| Compound | Space group | Method | Calculated band gap [eV] |
|---|---|---|---|
| hexagonal FeCa3N3 | P63/m | hybrid DFT (HSE06) | 0.0 |
| double perovskite TaScSr2O6 | P21/c | hybrid DFT (HSE06) | 5.1 |
| monoclinic GaSr2Si2 | C2/m | DFT (r2SCAN) | 0.0 |
| monoclinic ZnMg2S3 | Cc | hybrid DFT (HSE06) | 4.1 |
| C13H9Cl2N5 | P-1 | hybrid DFT (HSE06) | 4.1 |
| Gd2SBr2 | R-3m | hybrid DFT (HSE06) | 0.0 |
| monoclinic cadmium selenite (CdSeO3) | P21/c | hybrid DFT (HSE06) | 5.1 |
| triclinic Pt2Pd6V3 | P-1 | DFT (r2SCAN) | 0.0 |